Calculated properties

When an O vacancy (charge +1; the missing O was bonded to 2 In and 1 Zn; nearest metals In at 2.1 Å, Zn at 2.5 Å, In at 2.5 Å, Ga at 3.1 Å and Ga at 3.6 Å) in InGaZnO4 (amorphous, low density, 4.75 g/cm³) is calculated with HSE06 on r2SCAN geometries (remark: not checked against measurements; a learned potential made the glass; this form is never the stable one in HSE06), the standard deviation of the full EPR spectrum due to In, Ga and H hyperfine splittings is 556.1 mT, the standard deviation σ of the entire In, Ga and H hyperfine pattern in ESR after removing the nucleus with the largest contribution is 25.4 mT and the normalized participation ratio of the spin density (~170-atom cell) is 0.022.